At the DFT-PBEsol level, FePtPdNi (Pmmm) ([010] axis strained uniaxially by +2%) shows a length of lattice vector a of 3.597 Å, a b-axis length of 3.872 Å, a c lattice constant of 3.788 Å, a calculated density of 13.09 g/cc, an average nearest-neighbor distance ⟨d_NN⟩ of 2.612 Å and a shortest Pt nearest-neighbour distance of 2.612 Å.
According to DFT-PBE, GeSi3C4 (Cm) (-2% biaxial strain in the (001) plane) has a length of lattice vector a of 9.689 Å, a b-axis length of 2.806 Å, a c lattice constant of 6.711 Å, a calculated density of 3.867 g/cc, an average nearest-neighbor distance ⟨d_NN⟩ of 1.789 Å and a shortest C nearest-neighbour distance of 1.522 Å.